{"compound": "CaPd3Au2", "space_group": "P6/mmm", "system": "Sr substituting for Ca, 1 in 6", "method": "PBEsol", "DOS within ~0.4 eV of EF [states/eV per atom]": 0.574}
{"compound": "AuCu3Zn4", "space_group": "P4/mmm", "method": "EV93", "DOS within ~0.4 eV of EF [states/eV per atom]": 0.250}
{"compound": "tetragonal CuIr₂Zn₅", "space_group": "I4/mmm, #139", "method": "vdW-DF-C09", "remark": "doubtful", "DOS within ~0.4 eV of EF [states/eV per atom]": 0.340}
{"compound": "orthorhombic C₄Nb₃V₃", "space_group": "Amm2, #38", "method": "r²SCAN-L", "DOS within ~0.4 eV of EF [states/eV per atom]": 0.530, "Nb₃C₂–V₃C₂ mixing energy (P4/mbm endmembers as reference) [meV/atom]": 140.9}
{"compound": "tetragonal Mg₅Sc₄", "space_group": "I4/mmm, #139", "system": "indium incorporated on the magnesium sublattice (In_Mg) (next to 8 Mg and 4 Sc), 5% In", "method": "r²SCAN+SOC", "DOS within ~0.4 eV of EF [states/eV per atom]": 0.905}
{"compound": "Ti3Co2Al3", "space_group": "P-62m", "system": "neutral Ti-on-Co antisite, 24-atom cell", "method": "vdW-DF2", "DOS within ~0.4 eV of EF [states/eV per atom]": 0.817}
{"compound": "tetragonal Rh₂Si₂Yb", "space_group": "I4/mmm, #139", "system": "copper incorporated on the rhodium sublattice (Cu_Rh), 1 in 10", "method": "r²SCAN+rVV10", "remark": "doubtful", "DOS within ~0.4 eV of EF [states/eV per atom]": 2.176}
{"compound": "rhombohedral S₃Ti₂", "space_group": "R-3, #148", "system": "phosphorus incorporated on the sulfur sublattice (P_S), 1 in 18", "method": "r²SCAN+SOC", "DOS within ~0.4 eV of EF [states/eV per atom]": 0.581}
{"compound": "Ba2Ru7O18", "space_group": "P-1", "system": "S substituting for O (site 8 of 9), 1 in 18", "method": "PBEsol", "DOS within ~0.4 eV of EF [states/eV per atom]": 0.654, "spin polarization near the Fermi level [%]": -0.41, "total spin magnetic moment of the cell [μB]": 0.213, "largest single-site spin moment (m_max) [μB]": 0.201}
{"compound": "trigonal C₂GeNb", "space_group": "P3m1, #156", "system": "tantalum incorporated on the niobium sublattice (Ta_Nb) (site 2 of 4), 25% Ta", "method": "r2SCAN", "DOS within ~0.4 eV of EF [states/eV per atom]": 0.291}
{"compound": "rhombohedral Co₄FeGa₃", "space_group": "R-3m, #166", "system": "nickel incorporated on the cobalt sublattice (Ni_Co) (8-fold site), 1 in 16", "method": "r2SCAN", "DOS within ~0.4 eV of EF [states/eV per atom]": 0.516, "spin polarization near the Fermi level [%]": -12.89, "total spin magnetic moment of the cell [μB]": 25.37, "largest single-site spin moment (m_max) [μB]": 3.027}
{"compound": "Ta3TiC4", "space_group": "I4/mmm", "system": "Hf substituting for Ti, 1 in 4", "method": "mBEEF", "DOS within ~0.4 eV of EF [states/eV per atom]": 0.298}
{"compound": "hexagonal HfInIr", "space_group": "P-62m, #189", "system": "neutral iridium-on-indium antisite defect (Ir_In), 27-atom cell", "method": "PBEsol", "DOS within ~0.4 eV of EF [states/eV per atom]": 0.570}
{"compound": "triclinic In₂LaPd₈", "space_group": "P-1, #2", "method": "PBEsol", "remark": "doubtful: it relaxed to a cell whose proportions differ from the given one's by over 8%", "DOS within ~0.4 eV of EF [states/eV per atom]": 0.432, "polycrystalline shear modulus in the Voigt-Reuss-Hill approximation [GPa]": 38.82, "Hill Young's modulus EH [GPa]": 106.8, "Poisson's ratio (Voigt–Reuss–Hill average)": 0.375, "longitudinal wave speed cL in a polycrystal [km s⁻¹]": 4.195, "transverse acoustic velocity vT in polycrystalline form [km s⁻¹]": 1.877}
{"compound": "tetragonal NbRu₃Ti₂", "space_group": "P4/mmm, #123", "system": "palladium incorporated on the ruthenium sublattice (Pd_Ru) (site 3 of 4), 16.7% Pd", "method": "LDA", "DOS within ~0.4 eV of EF [states/eV per atom]": 0.859}
{"compound": "trigonal AsB₃In₃P₅", "space_group": "P3m1, #156", "system": "cadmium incorporated on the indium sublattice (Cd_In) (site 2 of 3), 1 in 9", "method": "r²SCAN+SOC", "DOS within ~0.4 eV of EF [states/eV per atom]": 0.107}
{"compound": "monoclinic MoSe₁₀Ta₄", "space_group": "Cm, #8", "method": "r²SCAN-L", "DOS within ~0.4 eV of EF [states/eV per atom]": 0.543}
{"compound": "tetragonal AlNb₂", "space_group": "I4/mcm, #140", "system": "neutral niobium vacancy (V_Nb), 24-atom cell", "method": "HSEsol", "DOS within ~0.4 eV of EF [states/eV per atom]": 0.538}
{"compound": "cubic Al₂NY₆", "space_group": "Fm-3m, #225", "system": "neutral hydrogen interstitial defect (Hᵢ), 36-atom cell", "method": "HISS", "DOS within ~0.4 eV of EF [states/eV per atom]": 0.699}
{"compound": "hexagonal AuLaSi", "space_group": "P6₃/mmc, #194", "system": "neutral silicon vacancy (V_Si), 24-atom cell", "method": "r²SCAN+SOC", "DOS within ~0.4 eV of EF [states/eV per atom]": 0.544}
{"compound": "orthorhombic AlRu₆Ti₅", "space_group": "Immm, #71", "system": "neutral ruthenium vacancy (V_Ru) (next to 1 Al and 7 Ti), 24-atom cell", "method": "HSE06", "remark": "doubtful: the average over energy may be far from the value at the Fermi level itself, and can even change the other way", "DOS within ~0.4 eV of EF [states/eV per atom]": 0.359}
{"compound": "tetragonal Ga₈Mg₂Pd", "space_group": "P4/mmm, #123", "method": "mBEEF", "DOS within ~0.4 eV of EF [states/eV per atom]": 0.342}
{"compound": "hexagonal Ba₂Ga₅InSr₃", "space_group": "P-6m2, #187", "system": "lead incorporated on the gallium sublattice (Pb_Ga) (3-fold site), 1 in 20", "method": "HISS", "DOS within ~0.4 eV of EF [states/eV per atom]": 0.482}
{"compound": "rhombohedral Rh₃Ti₄", "space_group": "R-3, #148", "system": "neutral rhodium vacancy (V_Rh), 28-atom cell", "method": "r²SCAN+D3(BJ)-ATM", "DOS within ~0.4 eV of EF [states/eV per atom]": 0.931}